DFT results

Q: What does HSE give for Al$_{4}$CoMn in P4/mmm?
A: The total magnetic moment per atom is 0.27 Bohr magnetons per atom.

Task: estimate the rVV10 result for Mg$_{3}$Ir$_{2}$Rh in P4/mmm.
Answer: cell volume per atom 15.5 Å³ per atom